Calculated properties

Crystal; Method; Remark; Bond dissociation enthalpy at 298 K [kJ/mol]; Gibbs energy of reaction at 298 K and 1 bar [kJ/mol]; Gibbs energy of reaction at 500 K and 1 bar [kJ/mol]; Gibbs energy of reaction at 700 K and 1 bar [kJ/mol]
gas-phase reaction BMe2Cl → BMeCl + Me; ωB97M-V//PBE0-D3(BJ); not checked against measurements; 446.9; 396; 361; 325